First-principles data

gaseous NbF5(SMe2)⁺, doublet, in loosely held pieces, cation of: (dimethyl sulfide)pentafluoroniobium; ωB97X-D3(BJ); d_min(Nb–F): 1.821 Å; Nb–S interatomic distance: 4.482 Å